Calculated properties

sinoite (disilicon dinitride oxide), Bi_Si, in its lowest form at each charge by DFT (r2SCAN) (remark: a doubtful state; not checked against measurements) -> trace of the relaxation volume tensor for q = -1, EF at the VBM 19.6 Å^3, ΔV_rel (q = -1, EF = EC) 9.0 Å^3, formation energy shift per percent of tensile biaxial (001) strain, q = -1, at EF = EV -332 meV/%, strain coefficient of the formation energy for uniaxial stress along [100], tension positive, charge state q = -1, EF = VBM -209 meV/%
zinc blende GaN with Li on 4.17% of the cation sites and P on 4.17% of the cation sites, stress-free, one quasi-random Ga44Li2P2N48 cell by DFT (r2SCAN) (remark: not checked against measurements) -> energy relative to the wurtzite phase 38.4 meV per formula unit
amorphous InZnO_x (In/Zn = 1/5), Zn atom (bonded to 4 O; 4.00 Å from the defect) at an O vacancy holding one H (charge +1; as H on metal; the missing O was bonded to 4 Zn; nearest metals Zn at 1.9 Å, Zn at 2.0 Å, Zn at 2.1 Å, Zn at 3.1 Å and Zn at 3.1 Å) by LAK on r²SCAN geometries (remark: such values missed their lab check; a learned potential made the glass) -> C_Q (e²qQ/h) of ⁶⁷Zn 22.9 MHz
amorphous InGaO_x (In/Ga = 2/1), O atom (bonded to 2 In and 2 Ga; 3.65 Å from the defect) at an O vacancy (charge 0; the missing O was bonded to 2 In and 1 Ga; nearest metals Ga at 1.6 Å, In at 2.0 Å, In at 2.6 Å, In at 3.1 Å and In at 3.4 Å) by LAK on r²SCAN geometries (remark: such values missed their lab check; a learned potential made the glass) -> nuclear quadrupole coupling constant C_Q of ¹⁷O -2.20 MHz
AlH2(EtCp) adsorbed on Al-terminated Ni2Al3(10-11) by RPBE//rev-vdW-DF2 (remark: the same calculation in rev-vdW-DF2 missed its lab check; an adsorbate's ring lies on the surface, and has nearly left its metal) -> adsorption energy E_ads (negative = bound) -0.83 eV, formation energy, ΔE_form, using solid Al, CH4 gas and H2 gas as references 7.82 eV
Si(100)-(2×1), with one H on each dimer atom, etch step (*Si)2(*SiH)SiH + I(g) → (*Si)2(*SiH)Si• + HI(g) (I• taking H), 1.18 nm² cell by r²SCAN+rVV10 (remark: the gas has taken charge in one state, which semilocal DFT tends to put too low; without the halogen atom's spin-orbit coupling) -> ΔZPE_ads (before reaction) 0 eV
hydrogen interstitial defect in amorphous In-Sn-Zn oxide of metal composition In:Sn:Zn = 1:1:1, 150-atom sample no. 1 by hybrid DFT (HSE06) (remark: a learned potential made the glass; not checked against measurements; the RPA puts such levels lower in energy) -> position of the (+1/-1) defect level below the bottom of the conduction band (energetically most favourable site for each charge, hydride centres only at -1) -1.40 eV, EC − ε(+1/-1) with each charge state at its lowest-energy site -1.05 eV
α-quartz SiO2(0001) with 9.7 geminal silanols per nm², etch step (*O)2SiF(OH) + HF(g) + H2O(g) → (*O)2SiF2 + H2O(g) + H2O(g) (HF replacing OH, with H2O as the proton's relay), 1.44 nm² cell by HSE06-D3(BJ)//r²SCAN+rVV10 with a CCSD(T) cluster correction (remark: r2SCAN+rVV10 missed its lab check on barriers) -> E(TS) − E(adsorbed reactants) 1.06 eV, ΔE‡ measured from the separated reactants 0.16 eV, backward barrier from the surface-bound products 1.11 eV, overall barrier height (greatest energy of any state above any preceding one, desorption steps included) 1.06 eV